DFT results

SiO₂(101) (α-cristobalite, single SiOH: 4.9 nm⁻²), surface O atom (bonded to Si, and to Mn of the adsorbate; 0.2 Å below the adsorbate-free surface's top heavy atom) beside the adsorbed product of the step O-H* + Mn(MeCp)(CO)3 → O-Mn(CO)3* + MeCpH, coverage = 0.61/nm2; r2SCAN ΔSCF on r2SCAN+rVV10 geometries (remark: its lab check passed, but had no case like this; the product may have lower forms); O 1s binding energy (referenced to the vacuum level of the adsorbate-free surface, calibrated to one measured line): 536.27 eV; O 1s relative binding energy (substrate line set to zero): -1.70 eV; O 1s core-level shift excluding final-state screening, relative to the same line of the substrate: -0.82 eV; O 1s final-state shift vs. the substrate line: -0.88 eV
hydroxylated w-ZnO(0001) with a bridging OH coverage of 5.6 nm⁻², O atom (bonded to C, and to Zn of the surface; accepting an H bond from O; one of 2 alike) of intact adsorbed CO2, coverage = 0.92/nm2; PBEsol ΔSCF on r2SCAN+rVV10 geometries (remark: the slab has an unscreened polarization field; the slab's own field lowers the top's lines by roughly 0.2 eV against the substrate's; a bond of the surface opens); O 1s binding energy (referenced to the vacuum level of the adsorbate-free surface, calibrated to one measured line): 534.48 eV; O 1s relative binding energy (substrate line set to zero): 0.96 eV
surface-hydroxylated m-HfO₂(001) (7.6 OH_br/nm²), surface O atom (bonded to 2 Hf, and to C of the adsorbate; 0.1 Å below the adsorbate-free surface's top heavy atom) beside reacted hexafluorobutadiene (turned into C4HF6 (with H from the slab, on Hf and O)), coverage = 0.95/nm2; PBEsol ΔSCF on r2SCAN+rVV10 geometries (remark: its lab check passed, but had no case like this; other products may be lower); O 1s binding energy (referenced to the vacuum level of the adsorbate-free surface, calibrated to one measured line): 537.86 eV; O 1s relative binding energy (substrate line set to zero): 2.46 eV
OH/H-terminated Ge(100)-(2×1) (one of each per dimer, all OH on the same side of the dimer row), surface O atom (bonded to Ge, and to Zn of the adsorbate; level with the adsorbate-free surface's top heavy atom) beside the adsorbed product of the step O-H* + ZnEt2 → O-ZnEt* + C2H6, coverage = 0.78/nm2; HSE06 ΔSCF on r2SCAN+rVV10 geometries (remark: its lab check passed, but had no case like this; the product may have lower forms); O 1s binding energy (referenced to the vacuum level of the adsorbate-free surface, calibrated to one measured line): 534.21 eV
amorphous Al2O3 with 7.2 OH per nm², O atom (bonded to C and Si, and to Al of the surface) of intact adsorbed SiPh(OMe)3, coverage 0.45 per nm²; HSE06 ΔSCF on r2SCAN+rVV10 geometries (remark: its lab check passed, but had no case like this; one small patch, and a learned potential made the glass; the surface is metastable, as it has a lower form); O 1s binding energy (referenced to the vacuum level of the adsorbate-free surface, calibrated to one measured line): 538.73 eV; O 1s relative binding energy (substrate line set to zero): 2.74 eV
surface-hydroxylated m-ZrO₂(-111) (4.5 OH_br/nm²), surface O atom (bonded to H, and to C of the adsorbate; 1.3 Å above the adsorbate-free surface's top heavy atom) beside reacted CF2 (split into CHFO (with OH from the slab, on Zr) and F (on Zr)), coverage = 0.75/nm2; HSE06 ΔSCF on r2SCAN+rVV10 geometries (remark: its lab check passed, but had no case like this; other products may be lower; less sure, as electrons probably drifted into a level that the hole pulls down); O 1s binding energy (referenced to the vacuum level of the adsorbate-free surface, calibrated to one measured line): 540.85 eV; O 1s relative binding energy (substrate line set to zero): 6.21 eV
amorphous InGaZnO4 with 6.9 OH per nm², surface O atom (bonded to Ga and In, and to Hf of the adsorbate; 0.3 Å below the adsorbate-free surface's top heavy atom) beside the adsorbed product of the step O-Hf(NEtMe)3* + H2O → O-Hf(NEtMe)2(OH)* + HNEtMe (earlier: Hf(NEtMe)4 binds at O-H and loses NEtMe as HNEtMe), coverage 0.86 per nm²; r2SCAN ΔSCF on r2SCAN+rVV10 geometries (remark: its lab check passed, but had no case like this; one small patch, and a learned potential made the glass; the surface is metastable, as it has a lower form; the product may have lower forms); O 1s binding energy (referenced to the vacuum level of the adsorbate-free surface, calibrated to one measured line): 534.93 eV; O 1s relative binding energy (substrate line set to zero): 0.38 eV; O 1s core-level shift excluding final-state screening, relative to the same line of the substrate: 0.08 eV; O 1s final-state shift vs. the substrate line: 0.30 eV
hydroxylated hexagonal La₂O₃(0001) (10.0 OH/nm²), surface O atom (bonded to 3 La, and to Al of the adsorbate; 0.3 Å below the adsorbate-free surface's top heavy atom; one of 2 alike) beside the adsorbed product of the step O-H* + O-AlMe(OiPr)* → (O)2Al(OiPr)* + CH4 (earlier: AlMe2(OiPr) monomer binds at O-H and loses Me as CH4), coverage = 0.83/nm2; HSE06 ΔSCF on r2SCAN+rVV10 geometries (remark: its lab check passed, but had no case like this; one of several forms of this termination; the surface is metastable, as it has a lower form; the product may have lower forms; a little less sure, as it converged slowly); O 1s binding energy (referenced to the vacuum level of the adsorbate-free surface, calibrated to one measured line): 532.65 eV
hydroxyl-terminated bixbyite In₂O₃(111) with 3.4 bridging OH groups per square nanometer, O atom (in C2H3O2; bonded to C, and to In of the surface) of reacted acetic acid (split into C2H3O2 (on In) and H (on O)), coverage = 0.56/nm2; PBEsol ΔSCF on r2SCAN+rVV10 geometries (remark: other products may be lower); O 1s binding energy (referenced to the vacuum level of the adsorbate-free surface, calibrated to one measured line): 536.17 eV; O 1s relative binding energy (substrate line set to zero): 2.11 eV